Simulation summary

Li3UO4 [I4/mmm], +2% uniaxial strain along [100]
functional: PBEsol
maximum local spin moment: 0.781 μB
strain energy: 2.517 meV/atom
uniaxial tensile stress (negative in compression): 3.798 GPa

MgBe5S2Te4 [P3m1], +1.5% uniaxial strain along [0001]
functional: r2SCAN+SOC
calculated minimum direct band gap: 1.086 eV

In$_2$AlP$_3$ [#8]
functional: PBEsol
density: 4.798 g/cm3
mean nearest-neighbour (NN) spacing: 2.432 Å
a: 5.351 Å
lattice constant b: 5.177 Å
length of lattice vector c: 8.890 Å
β (conventional cell): 100.8 degrees

ScIrSn [#216]
functional: MACE-MPA-0 (machine-learned potential)
wavenumber of the lowest-lying optical phonon at the Brillouin zone centre (negative if imaginary): 121.1 cm⁻¹

Mg2CdHgS2Se2 [Pmm2]
functional: r2SCAN
average volume per atom: 25.8 Å³ per atom

SrAg$_2$Se$_2$ [#164], fixed SrAg$_2$S$_2$ cell
functional: SevenNet-0 (machine-learned potential)
remark: without LO-TO splitting
highest-frequency Γ mode without LO–TO splitting: 176 cm⁻¹

ordered GaP$_{0.25}$Sb$_{0.75}$ [#115]
functional: HSE06
calculated minimum direct band gap: 0.857 eV

Ba$_4$ZnO$_5$ [#79]
functional: HSE06
average electron effective mass: 0.40 m0

In4GaP2Sb3 [R3m], +1.6% biaxial strain in the (0001) plane
functional: vdW-DF-cx
calculated band gap E$_g$: 0.00 eV

Al$_2$InGaNSb$_3$ [#38]
functional: HSE06
calculated band gap E$_g$: 0.62 eV

HfSeH$_2$ [#160]
functional: BLYP
single-crystal elastic constant C13: 35.04 GPa
single-crystal elastic constant C33: 178.1 GPa
single-crystal elastic constant C44: 47.76 GPa
ν (Hill average): 0.238
polycrystalline longitudinal elastic wave velocity v$_l$: 4.555 km/s
transverse acoustic velocity v$_T$ in polycrystalline form: 2.670 km/s

CsZnBiF$_6$ [#149]
functional: PBEsol
wavenumber of the lowest-lying optical phonon at the Brillouin zone centre (negative if imaginary): -33.44 cm⁻¹
average electronic part of the relative permittivity: 2.329
isotropically averaged refractive index n(λ → ∞): 1.526
n$_e$ − n$_o$: -0.095